LaH₂I (P3̄m1, No. 164); DFT (LDA) (remark: without LO-TO splitting); highest zone-center phonon: 1071 cm⁻¹
PtCaSiGe₂ (I4mm, No. 107), +2.4% equibiaxial strain in (110); PET-OMat-S (machine-learned potential) (remark: without LO-TO splitting); highest zone-center phonon: 359 cm⁻¹
CdSbP (C2, No. 5); B3LYP (remark: without LO-TO splitting); highest zone-center phonon: 408 cm⁻¹
AlIn₄AuSe₈ (P4̄2m, No. 111); DFT-r2SCAN (remark: without LO-TO splitting); highest zone-center phonon: 358 cm⁻¹
GaAuMg (F4̄3m, No. 216); DFT-HSE06 (remark: without LO-TO splitting); highest zone-center phonon: 234 cm⁻¹
MgPd4Zn2Ga (P4/mmm); DFT-HSE06 (remark: without LO-TO splitting); highest zone-center phonon: 278 cm⁻¹
Zr₂HfO (Cmmm, No. 65), lattice parameters set to HfTi₂O values; MACE-MPA-0 (machine-learned potential) (remark: without LO-TO splitting); highest zone-center phonon: 643 cm⁻¹
RuCoF₆ (R3̄, No. 148), at 3 gigapascals; SevenNet-0 (machine-learned potential) (remark: without LO-TO splitting); highest zone-center phonon: 533 cm⁻¹
Fe₂LaGe₂ (I4/mmm, No. 139), uniaxial strain ∥ [100]: -0.8%; DFT-r2SCAN (remark: without LO-TO splitting); highest zone-center phonon: 320 cm⁻¹
NbHfZrN₃ (P3m1, No. 156), -1.5% equibiaxial strain in (0001); PET-OMat-S (machine-learned potential) (remark: without LO-TO splitting); highest zone-center phonon: 527 cm⁻¹
Ba₃AsBr₃ (Pm3̄m, No. 221); optB88-vdW (remark: without LO-TO splitting); highest zone-center phonon: 128 cm⁻¹
CSi₁₁ (Pmm2, No. 25); PET-OMAD-S (machine-learned potential) (remark: without LO-TO splitting); highest zone-center phonon: 707 cm⁻¹
AlGa₃N₃P (R3m, No. 160); DFT-PBEsol (remark: without LO-TO splitting); highest zone-center phonon: 587 cm⁻¹
ZnAgSrGe₂ (I4̄m2, No. 119); PET-OMat-S (machine-learned potential) (remark: without LO-TO splitting); highest zone-center phonon: 219 cm⁻¹
ScRbCs₂F₆ (Fm3̄m, No. 225), lattice parameters set to Cs₂RbAlF₆ values; DFT-r2SCAN (remark: without LO-TO splitting); highest zone-center phonon: 571 cm⁻¹
InAl3As2Sb2 (R3m), +3% biaxial strain in the (0001) plane; PET-OMAD-S (machine-learned potential) (remark: without LO-TO splitting); highest zone-center phonon: 346 cm⁻¹